Calculated properties

With DFT (r2SCAN), we obtain for Bi3FeO7 (space group Imma) a calculated density of 8.72 g cm⁻³, a cohesive energy of the solid of 4.04 eV/atom and an electronic density of states at the Fermi level N(EF) of 0.012 per eV per atom.
With r2SCAN+U, we obtain for Ba2GdMoO6 (space group C2/m) a calculated density of 6.83 g cm⁻³ and a formation energy with respect to competing phases of -18 meV per atom.
With r2SCAN+U, we obtain for AlMoO3 (space group P21/c) a calculated density of 5.73 g cm⁻³ and a formation energy with respect to competing phases of 100 meV per atom.
With r2SCAN+U, we obtain for CaTiF5 (space group C2/c) a calculated density of 2.90 g cm⁻³ and a formation energy with respect to competing phases of 0 meV per atom.